{"formula": "the reaction N2H4* → NH2NH* + H* on Ru(0001) precovered with 2.5 acac per nm²", "case": "1.59 nm² cell, acac: acetylacetonate", "xc": "optB88-vdW//rev-vdW-DF2", "remark": "the same calculation in rev-vdW-DF2 missed its lab check on clean surfaces' barriers; the barrier may be too high, as the path starts above the reactants' lowest state; any barrier to entering the layer is left out", "transition-state energy relative to the gas-phase reactant [eV]": -1.03}
{"formula": "the reaction MoH2Cp2* → MoH2(cyclo[CCHCHCHCH])(Cp)* + H* on Mo(110) precovered with 11.4 NH per nm²", "case": "1.75 nm² cell", "xc": "r2SCAN+rVV10//rev-vdW-DF2", "remark": "the same calculation in rev-vdW-DF2 missed its lab check on clean surfaces' barriers; the layer rearranges into a higher form than its reference, and a lower one may exist; the barrier may be too low, as DFT didn't follow the whole path", "transition-state energy relative to the gas-phase reactant [eV]": 0.57}
{"formula": "the reaction Zn(C2H5)(acac)* → Zn(acac)* + C2H5* on Rh(111)", "case": "acac: acetylacetonate", "xc": "RPBE//rev-vdW-DF2", "transition-state energy relative to the gas-phase reactant [eV]": 0.18}
{"formula": "the reaction Ti(N(CH3)2)4* → Ti(N(CH3)2)3* + N(CH3)2* on Si-terminated C54-TiSi2(111) precovered with 8.8 Cl per nm²", "case": "1.82 nm² cell", "xc": "optB88-vdW//rev-vdW-DF2", "remark": "the same calculation in rev-vdW-DF2 missed its lab check on clean surfaces' barriers; the surface itself rearranges; the layer rearranges into a higher form than its reference, and a lower one may exist; may include a further rebuilding of the surface; any barrier to entering the layer is left out; only an estimate, as no saddle converged", "transition-state energy relative to the gas-phase reactant [eV]": -0.43}